Simulation summary

| compound | space group | case | functional | remark | result |
|---|---|---|---|---|---|
| (110)-oriented IrRhAl2 surface | P4/mmm | 8.4 Å thick layer | DFT-r2SCAN | - | electronic density of states near the Fermi level (within about 0.2 eV) 0.405 states/eV per atom |
| (10-10)-oriented hcp Ni surface | - | 17.2 Å thick layer | DFT-PBE | - | electronic density of states near the Fermi level (within about 0.2 eV) 1.986 states/eV per atom; spin polarisation in the vicinity of the Fermi level -82.69 %; maximum site-projected spin moment 0.761 μB |
| (001)-oriented TiW surface | P21/m | 5.1 Å thick layer | DFT-PBEsol | - | electronic density of states near the Fermi level (within about 0.2 eV) 1.947 states/eV per atom |
| (101)-oriented Zr2Ni surface | I4/mcm | 6.0 Å thick layer | DFT-PBEsol | - | electronic density of states near the Fermi level (within about 0.2 eV) 1.212 states/eV per atom |
| Hf2VS6 | C2/m | sheet, 1 layer | PBE+D3(BJ) | - | electronic density of states near the Fermi level (within about 0.2 eV) 0.473 states/eV per atom; spin polarisation in the vicinity of the Fermi level 96.87 %; maximum site-projected spin moment 0.976 μB |
| (010)-oriented ordered W0.5Mo0.5 surface | Cmmm | 8.9 Å thick layer | optB86b-vdW | - | electronic density of states near the Fermi level (within about 0.2 eV) 0.802 states/eV per atom |
| TaMoSe4 | Cm | two-dimensional crystal, 1L | optB88-vdW | - | electronic density of states near the Fermi level (within about 0.2 eV) 0.586 states/eV per atom |
| TaWS4 | Cm | - | DFT (LDA) | - | electronic density of states near the Fermi level (within about 0.2 eV) 0.422 states/eV per atom |
| (101)-oriented Co2NiSi6 surface | I4/mmm | 3.7 Å thick layer | DFT-PBE | - | electronic density of states near the Fermi level (within about 0.2 eV) 0.477 states/eV per atom |
| (010)-oriented NaHfGa8 surface | C2/m | 6.7 Å thick layer | DFT-PBEsol | - | electronic density of states near the Fermi level (within about 0.2 eV) 0.472 states/eV per atom |
| (001)-oriented ordered PdGe0.5Si0.5 surface | P21 | 16.1 Å thick layer | DFT-PBE | doubtful: the cells may differ in a second way, such as a distortion that only some of them made, so their differences needn't come from the stated change | electronic density of states near the Fermi level (within about 0.2 eV) 0.349 states/eV per atom |
| (10-10)-oriented Ru2B3 surface | P63/mmc | 7.5 Å thick layer | DFT-PBEsol | - | electronic density of states near the Fermi level (within about 0.2 eV) 0.407 states/eV per atom |
| 3R-NbS2 | - | two-dimensional crystal, 1L | PBE+D3(BJ) | - | electronic density of states near the Fermi level (within about 0.2 eV) 0.860 states/eV per atom |
| CuSe2 | Pnnm | - | DFT-PBE | - | electronic density of states near the Fermi level (within about 0.2 eV) 0.475 states/eV per atom |
| (10-10)-oriented RuNi2Si6 surface | P-3m1 | 6.7 Å thick layer | DFT-PBEsol | - | electronic density of states near the Fermi level (within about 0.2 eV) 0.409 states/eV per atom |
| (001)-oriented MnP-type NiSi surface | - | 8.5 Å thick layer | r2SCAN+rVV10 | - | electronic density of states near the Fermi level (within about 0.2 eV) 0.506 states/eV per atom |
| Ni3Sn | Pmmn | (100) surface, 4.2 Å film | DFT-r2SCAN | - | electronic density of states near the Fermi level (within about 0.2 eV) 1.434 states/eV per atom |
| PdSe | P63/mmc | - | DFT-PBE | - | electronic density of states near the Fermi level (within about 0.2 eV) 0.460 states/eV per atom; average Fermi velocity 4.806 10⁵ m/s |
| ordered Zr0.5Ti0.5Si2 | Amm2 | - | DFT-PBEsol | - | electronic density of states near the Fermi level (within about 0.2 eV) 0.238 states/eV per atom |
| (11-20)-oriented WC-type NbN surface | - | 7.3 Å thick layer | DFT (LDA) | - | electronic density of states near the Fermi level (within about 0.2 eV) 0.556 states/eV per atom |
| (010)-oriented NbVC surface | P21/m | 6.0 Å thick layer | optB88-vdW | - | electronic density of states near the Fermi level (within about 0.2 eV) 0.977 states/eV per atom |
| vacancy-ordered double perovskite Cs2WCl6 | Fm-3m | (110) surface, 10.7 Å film | DFT-PBEsol | - | electronic density of states near the Fermi level (within about 0.2 eV) 1.466 states/eV per atom |
| TiNbCN | P4/mmm | (110) surface, 8.7 Å film | DFT-PBEsol | - | electronic density of states near the Fermi level (within about 0.2 eV) 0.401 states/eV per atom |
| B27 TiSi | - | - | DFT-PBE | - | electronic density of states near the Fermi level (within about 0.2 eV) 0.280 states/eV per atom |
| NbWS2Se2 | Cm | sheet, 1 layer | DFT (LDA) | - | electronic density of states near the Fermi level (within about 0.2 eV) 0.570 states/eV per atom |
| (110)-oriented bcc Nb surface | - | 9.4 Å thick layer | DFT-PBE | - | electronic density of states near the Fermi level (within about 0.2 eV) 1.348 states/eV per atom |
| PdNiGeSi | P21 | (001) surface, 11.1 Å film | DFT-PBEsol | - | electronic density of states near the Fermi level (within about 0.2 eV) 0.516 states/eV per atom |
| Nb2Mn | - | (0001)-oriented slab, parent-cubic {111} orientation, thickness of about 11 Å, with replacement of the outermost niobium by zirconium | DFT-PBEsol | - | electronic density of states near the Fermi level (within about 0.2 eV) 1.037 states/eV per atom |
| In | Im-3m | (001) surface, 11.2 Å film | LDA+SOC | doubtful | electronic density of states near the Fermi level (within about 0.2 eV) 0.511 states/eV per atom |
| (100)-oriented CoFe surface | Cmmm | 8.3 Å thick layer | DFT-PBEsol | doubtful | electronic density of states near the Fermi level (within about 0.2 eV) 1.036 states/eV per atom |
| C11b Cr2Al | I4/mmm | (100) surface, 7.3 Å film | DFT-PBEsol | doubtful | electronic density of states near the Fermi level (within about 0.2 eV) 1.244 states/eV per atom |
| Nb2Mo3 | - | (100) film, about 13 Å thick ({211} on the underlying cubic axes), with Re for the outermost Mo | DFT (LDA) | - | electronic density of states near the Fermi level (within about 0.2 eV) 0.740 states/eV per atom |